DFT results

Formula & Space group & System & Method & Remark & Result & measured \\
\hline
lanthanum scandium aluminum oxide (La$_{2}$ScAlO$_{6}$) & P4/mmm & - & DFT (LDA) & - & directionally averaged hole effective mass (harmonic mean) 0.732 m_0; Hill shear modulus 111.9 GPa; VRH-averaged elastic modulus E 283.1 GPa; c$_{11}$ 387.2 GPa; c$_{12}$ 103.8 GPa & - \\
ZrTi2GeO8 & P2 & +1.5% uniaxial strain along [010] & DFT (LDA) & doubtful & directionally averaged hole effective mass (harmonic mean) 3.321 m_0 & - \\
barium sulfide (Ba$_{2}$S$_{3}$) & I4$_{1}$md & - & DFT-PBEsol & - & directionally averaged hole effective mass (harmonic mean) 1.134 m_0 & - \\
beta-AlGaO$_{3}$ & C2/m & biaxially strained by +2.4% in the (010) plane, cell otherwise fixed & DFT-PBE & doubtful & directionally averaged hole effective mass (harmonic mean) 5.138 m_0 & - \\
SiPS$_{3}$ & Pc & - & DFT-r2SCAN & - & directionally averaged hole effective mass (harmonic mean) 1.673 m_0 & - \\
HfO2 & P42/nmc & -3.6% biaxial strain in the (100) plane & GLLB-SC & doubtful & directionally averaged hole effective mass (harmonic mean) 1.478 m_0 & - \\
ordered Sn$_{0.5}$Si$_{0.5}$C & P6$_{3}$mc & [1$\bar{1}$00]–[0001] shear strain: +3% & DFT (LDA) & - & directionally averaged hole effective mass (harmonic mean) 0.480 m_0 & - \\
Zn5S3SeTe & Imm2 & -1.5% biaxial strain in the (001) plane & DFT-PBEsol & doubtful & directionally averaged hole effective mass (harmonic mean) 0.443 m_0 & - \\
rutile NiF$_{2}$ & P4$_{2}$/mnm & biaxially strained by +1.6% in the (001) plane, cell otherwise fixed & DFT-PBE & - & directionally averaged hole effective mass (harmonic mean) 6.071 m_0; highest spin moment of any atom 1.647 Bohr magnetons & unstrained NiF2 (rutile, P42/mnm): ordered moment 2 μB (for Ni) \\
fluorite-type SrF$_{2}$ & - & - & DFT-PBE & doubtful & directionally averaged hole effective mass (harmonic mean) 2.292 m_0 & - \\
strontium bismuth tantalum oxide (SrBi$_{2}$Ta$_{2}$O$_{9}$) & I4/mmm & - & AM05 & - & directionally averaged hole effective mass (harmonic mean) 1.553 m_0 & - \\
ordered La$_{2}$Hf$_{0.5}$Ti$_{1.5}$O$_{7}$ & R$\bar{3}$m & biaxially strained by -3.6% in the (0001) plane, cell otherwise fixed & DFT-PBE & - & directionally averaged hole effective mass (harmonic mean) 0.660 m_0; E$_{strained}$ − E$_{unstrained}$ 50.38 meV per atom; mean biaxial stress (tension positive) -17.83 GPa & - \\
ordered W$_{0.25}$Mo$_{0.75}$S$_{1.5}$Se$_{0.5}$ & Cm & biaxially strained by +4.5% in the (100) plane, cell otherwise fixed & PBE+D3(BJ) & - & directionally averaged hole effective mass (harmonic mean) 0.655 m_0; E$_{strained}$ − E$_{unstrained}$ 55.42 meV per atom; mean biaxial stress (tension positive) 10.28 GPa & - \\
ordered Ge$_{0.5}$Si$_{0.5}$O$_{2}$ & Pc & - & DFT-PBEsol & - & directionally averaged hole effective mass (harmonic mean) 2.680 m_0 & - \\
tantalum niobium vanadium oxide (TaNb$_{2}$VO$_{10}$) & Pm & under uniaxial strain of -2% in the [010] direction & DFT-PBEsol & - & directionally averaged hole effective mass (harmonic mean) 2.344 m_0; E$_{strained}$ − E$_{unstrained}$ 3.906 meV per atom; σ (uniaxial, tension positive) -4.464 GPa & - \\
LiBS$_{2}$ & P3m1 & under uniaxial strain of +1% in the [0001] direction & DFT (LDA) & - & directionally averaged hole effective mass (harmonic mean) 0.871 m_0; E$_{strained}$ − E$_{unstrained}$ 0.486 meV per atom; σ (uniaxial, tension positive) 1.238 GPa & - \\